Computed values

Compound, Symmetry, System, Theory, Remark, Result
Au, Fm-3m, "(001) surface, 12.5 Å film", PBEsol, -, density of states within about 0.2 eV of the Fermi level 0.327 states/eV per atom
ordered Ge0.5Sn0.5C(11-20) surface, #160, 3.4 Å film, WC, -, density of states within about 0.2 eV of the Fermi level 0.393 states/eV per atom
ScVSn2(100) surface, #31, 6.4 Å film, r2SCAN, -, density of states within about 0.2 eV of the Fermi level 0.639 states/eV per atom
SrAl4(100) surface, #139, 11.0 Å film, r²SCAN+D4, -, density of states within about 0.2 eV of the Fermi level 0.334 states/eV per atom
LiHg3(0001) surface, #194, 9.4 Å film, optB86b-vdW, -, density of states within about 0.2 eV of the Fermi level 0.339 states/eV per atom
Pt4InSb, C2/m, "(010) surface, 5.9 Å film", r2SCAN, -, density of states within about 0.2 eV of the Fermi level 0.587 states/eV per atom
GeSiC(11-20) surface, #156, 8.3 Å film, PBE, -, density of states within about 0.2 eV of the Fermi level 0.317 states/eV per atom
PdTe2, P-3m1, "(10-10) surface, 17.7 Å film", PBE, -, density of states within about 0.2 eV of the Fermi level 0.433 states/eV per atom
L12-ordered Fe3Pt(111) surface, -, 8.6 Å film, PW91, -, density of states within about 0.2 eV of the Fermi level 1.246 states/eV per atom; spin polarisation near the Fermi level -72.54 %; largest spin moment on one atom 2.817 μB
TaWS4, #12, "free-standing 2D crystal, 1 layer", PBE+D3(BJ), -, density of states within about 0.2 eV of the Fermi level 0.442 states/eV per atom
Fe4Ni(110) surface, #87, 13.5 Å film, r²SCAN+rVV10, -, density of states within about 0.2 eV of the Fermi level 0.760 states/eV per atom; spin polarisation near the Fermi level -65.15 %; largest spin moment on one atom 3.193 μB
Zr3Cd(111) surface, #221, 7.6 Å film, PBEsol, -, density of states within about 0.2 eV of the Fermi level 1.512 states/eV per atom
chromium monoboride (CrB), -, "(001) thin film, about 7 Å thick, with V for the outermost Cr", PBE, -, density of states within about 0.2 eV of the Fermi level 0.800 states/eV per atom
CoNiGeSi(100) surface, #4, 4.6 Å film, PBE, -, density of states within about 0.2 eV of the Fermi level 0.689 states/eV per atom
AlB2-type zirconium boride(11-20) surface, -, 6.3 Å film, PBE, "doubtful: the k-mesh, or the interpolation on it, may be too coarse", density of states within about 0.2 eV of the Fermi level 0.379 states/eV per atom
PtPb4(001) surface, #68, 10.0 Å film, PBEsol, -, density of states within about 0.2 eV of the Fermi level 0.604 states/eV per atom
BaPtSi3(100) surface, #107, 8.8 Å film, RPBE, doubtful, density of states within about 0.2 eV of the Fermi level 0.375 states/eV per atom
δ-tungsten mononitride, -, -, PBEsol, -, density of states within about 0.2 eV of the Fermi level 0.494 states/eV per atom; mean Fermi velocity 7.261 10⁵ m/s
rhombohedral elemental antimony(11-20) surface, -, 4.4 Å film, revPBE+D3(BJ), -, density of states within about 0.2 eV of the Fermi level 0.283 states/eV per atom
HfSeTe, #156, "free-standing 2D crystal, 2 layers", rSCAN, -, density of states within about 0.2 eV of the Fermi level 0.143 states/eV per atom
ZrTiSiGe(010) surface, #11, 3.7 Å film, PBEsol, -, density of states within about 0.2 eV of the Fermi level 1.132 states/eV per atom
CoNiGe2, #26, -, r2SCAN, -, density of states within about 0.2 eV of the Fermi level 0.294 states/eV per atom
ThGaSi, #119, -, PBEsol, -, density of states within about 0.2 eV of the Fermi level 0.693 states/eV per atom; shear modulus (Hill average) 51.32 GPa; Young's modulus (Hill average) 133.2 GPa; elastic constant C11 153.5 GPa; elastic constant C12 85.19 GPa; elastic constant C13 87.49 GPa
HfSiO, #129, -, PBEsol, doubtful, density of states within about 0.2 eV of the Fermi level 0.150 states/eV per atom